First-principles data

formula & space group & case & theory & result \\
\hline
Ba$_{2}$SiN$_{2}$Cl$_{2}$ & C2/m & - & r²SCAN+rVV10 & Voigt–Reuss–Hill shear modulus 12.61 GPa; Hill-averaged Young's modulus 33.98 GPa; isotropic Poisson ratio (VRH) 0.348; longitudinal sound speed in the polycrystalline material 3.828 km s⁻¹; polycrystalline transverse sound velocity 1.849 km s⁻¹ \\
ZnHgSe$_{2}$ & R3m & +2% biaxial strain parallel to (0001) & Stillinger-Weber (force field) & lowest ω$_{opt}$(Γ) (< 0 if imaginary) 54.45 cm-1 \\